DFT results

Within TASK, LiNa2SbSe4 (#82) is found to have a harmonic mean of the directional hole effective masses of 1.069 mₑ.

Within SCAN, InGa3N3As (R3m) (remark: doubtful) is found to have a density of electronic states g(E) within roughly 0.2 eV on either side of the Fermi level of 0.149 states/eV per atom.

C14H8Te2 (P21/c) was studied in r²SCAN+D4, where its average volume per atom equals 13.0 A^3/atom.

AlLaBi2O6 (#123) was studied in WC (remark: doubtful: it includes the strain energy of another functional's geometry), where its formation energy equals -1.63 eV per atom.

Within PBEsol+DMFT, GaNiTlF6 (#149) is found to have a largest long-lived d-shell local moment in the paramagnetic state of 1.932 μ_B and a largest instantaneous d-shell magnetic moment of 1.949 μ_B.

Within r2SCAN meta-GGA, GaScY6N8 (#10) is found to have a harmonic mean of the directional hole effective masses of 0.421 mₑ and a median optical transition energy of 5.041 eV.

Within r²SCAN+D3(BJ), BiAs7O12 (#1) is found to have an average volume per atom of 15.3 A^3/atom.

Within r2SCAN meta-GGA, CuLi5Y4La2 (#139) is found to have an average volume per atom of 25.9 A^3/atom.

Within r2SCAN meta-GGA, Co2IrLu3 (#164) (using the Sc3IrCo2 cell parameters) is found to have a magnetization M of 0.14 Bohr magnetons per atom.

HHgOF (Pmn21) (on the lattice of HCdOF) was studied in HSE06 hybrid DFT, where its average nearest-neighbor distance ⟨dNN⟩ equals 1.458 angstrom and its average Hg-site bond length (6 nearest neighbors) equals 2.325 angstrom.

Within MACE-MPA-0 (machine-learned potential), Al2CdZr (#123) is found to have an average volume per atom of 18.5 A^3/atom.

Cd3Mg2Se3Te2 (#160) was studied in TM, where its calculated energy gap equals 0.63 eV.

Mo3Ti2Ta (#139) was studied in DFT (PBEsol), where its K0 equals 203 GPa.

Within DFT (PBEsol), SnPb4S4Te (#107) is found to have a formation energy of -0.45 eV per atom.

PbHf5 (#65) was studied in r2SCAN meta-GGA, where its average volume per atom equals 22.4 A^3/atom.

Within PBEsol+D3, TePCl (#156) (remark: without LO-TO splitting) is found to have a highest optical phonon frequency at Γ of 363 cm-1.

Within DFT-LDA, NbNO2F6 (C2/m) (at 1 GPa) is found to have a calculated energy gap of 3.79 eV.

GaCuSr2O3S (#129) (strained +1.8% in shear between [001] and [110]) was studied in r2SCAN meta-GGA, where its harmonic mean of the directional hole effective masses equals 1.058 mₑ, its E(ε) − E(0) equals 0.843 meV per atom and its shearing stress (τ) equals 1.044 GPa.

Within MACE-MPA-0 (machine-learned potential), Sr2TeSe2 (#139) is found to have a single-crystal elastic constant C11 of 85.77 GPa, a single-crystal elastic constant C12 of 31.65 GPa, a single-crystal elastic constant C13 of 7.50 GPa, a single-crystal elastic constant C33 of 88.99 GPa and a single-crystal elastic constant C44 of -32.98 GPa.

ordered LaAs0.8P0.2 (#166) was studied in SevenNet-l3i5 (machine-learned potential), where its average volume per atom equals 29.2 A^3/atom.

Within r2SCAN meta-GGA, CoRu7W2 (#156) (strained +4.5% in shear between [1-100] and [0001]) (remark: doubtful) is found to have an E(ε) − E(0) of 11.44 meV per atom and a shearing stress (τ) of 5.772 GPa.

CrCoPd6 (P4/mmm) was studied in PET-OMat-S (machine-learned potential) (remark: not the ground state), where its single-crystal elastic constant C44 equals 93.26 GPa, its Poisson's ratio (Voigt–Reuss–Hill average) equals 0.256, its polycrystalline longitudinal sound velocity equals 4.319 km/s, its aggregate shear-wave velocity VS equals 2.473 km/s and its Debye temperature ΘD from the average sound velocity equals 335.2 K.

Nb3B2 (#127) (+1% uniaxial strain parallel to [110]) was studied in r2SCAN meta-GGA, where its unit-cell edge length a equals 6.229 angstrom, its unit-cell edge length c equals 3.284 angstrom, its ρ equals 7.829 g/cc, its average nearest-neighbor distance ⟨dNN⟩ equals 2.232 angstrom, its min. Nb–1NN distance equals 2.451 angstrom and its d_max from Nb to its first coordination shell equals 2.828 angstrom. When unstrained Nb3B2 (U3Si2 type, P4/mbm) is measured, a = 6.185, c = 3.281 Å. When unstrained Nb3B2 (tetragonal, P4/mbm) is measured, the density is 7.95 g/cm³ (theoretical density from lattice).

Within r2SCAN meta-GGA, Al3Ga3ScN7 (#8) is found to have a harmonic mean of the directional hole effective masses of 1.070 mₑ.